Computed values

When Th2Fe2I [P63/mmc] is calculated with DFT-r2SCAN, the ρ is 8.85 g/cm^3, the energy relative to competing phases is 26 meV/atom, the atomisation energy per atom is 4.86 eV/atom and the DOS at E_F is 0.45 per eV per atom. We ran DFT-r2SCAN on the (001) surface of manganese germanium nitride [Pna2_1, no. 33] (remark: may be polar) and found that its surface energy per unit area is 1.7 J/m². We ran DFT-r2SCAN on the (331) surface of W3NiGa2C [Fd-3m, no. 227] (without spin polarization) and found that its surface energy per unit area is 2.4 J/m². When CdInCl3 [Pnma] is calculated with r²SCAN+rVV10, the ρ is 4.31 g/cm^3, the energy relative to competing phases is -9 meV/atom and the atomisation energy per atom is 2.85 eV/atom.